* Sc5Co2Ag (space group Fmmm, no. 69), Cd(Ag), 1 in 4: DFT (PBEsol) DOS within ~0.4 eV of EF 1.021 states/eV per atom
* TaMoCo4Pt2 (space group Amm2), neutral Pt-on-Ta antisite, 32-atom cell: DFT (PBEsol) DOS within ~0.4 eV of EF 0.966 states/eV per atom, spin polarization near EF -15.83 %, net spin magnetization integrated over the cell 10.11 μ_B, largest local spin magnetic moment μ_spin 1.029 μ_B
* Hf4Ir3Cu (space group I4/mmm, no. 139), Ag(Ir) (8-fold site), 1 in 12: DFT (PBEsol) DOS within ~0.4 eV of EF 0.642 states/eV per atom
* La2Pt2Ge3 (space group P21/m), Y substituting for La (9-fold site), 1 in 8: DFT (r2SCAN) DOS within ~0.4 eV of EF 0.389 states/eV per atom
* ordered PuAs0.75P0.25 (space group Pm-3m, no. 221): DFT (r2SCAN) DOS within ~0.4 eV of EF 1.258 states/eV per atom, spin polarization near EF 97.74 %, largest local spin magnetic moment μ_spin 4.795 μ_B
* MgIr2Sn2 (space group P2/c): rev-vdW-DF2 DOS within ~0.4 eV of EF 0.408 states/eV per atom
* NbMn8Ru3 (space group P3m1, no. 156), V(Mn) (q = 0) (site 1 of 4), 36-atom cell: DFT (PBEsol) DOS within ~0.4 eV of EF 1.200 states/eV per atom
* Au6Ag (space group P4/mmm, no. 123), Ni(Ag), 1 in 4: AM05 DOS within ~0.4 eV of EF 0.314 states/eV per atom